Compound & Symmetry & System & Method & Result \\
\hline
Co2NiBe3 & P-3m1, No. 164 & - & r²SCAN & enthalpy of formation -0.30 eV atom⁻¹ \\
CuZr8N8S5 & R3m, No. 160 & - & r²SCAN & density 5.47 g/cc; formation energy with respect to competing phases 35 meV per atom; E_coh 6.45 eV atom⁻¹; DOS(EF) 0.04 per eV per atom \\
Gd2Si2O7 & P21/c & site: Gd2 & r2SCAN+U ΔSCF, scaled to measurement & first 4f-to-5d absorption energy E_abs of Ce(III) 4.24 eV; Ce³⁺ 5d–4f emission energy 3.76 eV \\
La3InTe2 & Immm & (010) surface & r2SCAN+rVV10 & specific surface energy 0.69 J m-2 \\